First-principles data

formula & symmetry & case & theory & remark & surface formation energy [J m⁻²] \\
\hline
Ba2AgCu & R3m & (11-20) surface, 4.6 Å film & SG4 & doubtful: it includes the strain energy of another functional's geometry & 0.54 \\
Ca$_2$GeS$_4$ & Fddd & (001) face, 7.5 Å film & HSE06 & - & 0.37 \\
Ca$_4$PdAu$_2$Ag & R$\bar{3}$m & (11$\bar{2}$0) face, 7.6 Å film & r2SCAN & - & 0.69 \\
YHf$_4$Ru$_5$ & P4/mmm & (110) face, 4.6 Å film & HSE06 & doubtful: it includes the strain energy of another functional's geometry & 2.34 \\
SnSiO4 & Cmmm & (010) surface, 9.7 Å film & rigid-ion Morse (force field) & - & 2.02 \\
CaZnGe & P63/mmc & (11-20) surface, 6.4 Å film & r2SCAN+SOC & doubtful: it includes the strain energy of another functional's geometry & 1.21 \\
copper sesquioxide & Fdd2 & (010) face, 14.9 Å film & LDA+U & doubtful: it includes the strain energy of another functional's geometry & 1.67 \\
YWO$_4$ & C2/c & (010) face, 16.4 Å film & HISS & doubtful: it includes the strain energy of another functional's geometry & 0.54 \\
Ruddlesden-Popper Ba$_2$ZrO$_4$ & - & (100) face, 4.2 Å film & r2SCAN+D3(BJ)-ATM & - & 0.90 \\
Pd$_5$Ag$_4$Zn & P4/mmm & (110) face, 6.0 Å film & HSE06 & doubtful: it includes the strain energy of another functional's geometry & 1.18 \\
Pt$_4$Au & I4/m & (100) face, 9.4 Å film & optPBE-vdW & doubtful: it includes the strain energy of another functional's geometry & 1.77 \\
Sr$_2$IrGe & Amm2 & (010) face, 11.8 Å film & BLYP & doubtful: it includes the strain energy of another functional's geometry & 0.59 \\
indium sesquitelluride & R$\bar{3}$c & (10$\bar{1}$1) face, 9.2 Å film & PET-MAD-S 1.6 (machine-learned potential) & - & -0.02 \\
YAuSi & P6$_3$mc & (11$\bar{2}$0) face, 6.4 Å film & optB88-vdW & - & 1.63 \\
NbW2Mo4 & I4mm & (100) surface, 4.7 Å film & PBEsol & doubtful: the cell's symmetry or starting geometry may have kept it from a lower structure & 3.80 \\
Sc$_2$NiGa & P4/mmm & (110) face, 4.5 Å film & r2SCAN & - & 1.39 \\
Co4PdNi & P-6m2 & (11-20) surface, 3.8 Å film & r2SCAN & - & 2.28 \\
Ba$_4$AsSe$_2$ & Cmcm & (010) face, 15.1 Å film & r2SCAN & - & 0.47 \\
K$_2$CdSbH & P2$_1$/m & (010) face, 7.2 Å film & mBEEF & doubtful: it includes the strain energy of another functional's geometry & 0.32 \\
LaNiCuGa & R3m & (11$\bar{2}$0) face, 4.2 Å film & r2SCAN+rVV10 & - & 1.48 \\
Mo$_2$CrRuN$_4$ & P3m1 & (11$\bar{2}$0) face, 4.2 Å film & LDA & doubtful: it includes the strain energy of another functional's geometry & 2.74 \\
Y$_2$IrNi & Amm2 & (010) face, 7.7 Å film & HSE12s & doubtful: it includes the strain energy of another functional's geometry & 1.36 \\
Mg2ScPd2 & P-3m1 & (10-10) surface, 11.7 Å film & PET-OMAD-S (machine-learned potential) & - & 1.33 \\
Sc4Zr & I4/m & (110) surface, 5.1 Å film & HISS & doubtful: it includes the strain energy of another functional's geometry & 1.41 \\